DFT results

α-cristobalite SiO2(101) slab bearing 4.9 single silanols (≡Si-OH) per square nanometer of surface, band of the bend of OH bonded to B (mixed with the B-O stretch of OH bonded to B; the 2nd highest in wavenumber of 3 such; one mode per cell) at the reacting site before the step B-O-H* + Hf(NMe2)4 → B-O-Hf(NMe2)3* + HNMe2 (earlier: BCl3 binds at O-H and loses Cl as HCl, then H2O replaces the grafted group's Cl with OH, releasing HCl (twice)), supercell cross-section 1.6 nm² by r2SCAN+rVV10 (remark: such values missed their lab check in r2SCAN+rVV10) → harmonic wavenumber 1045 cm-1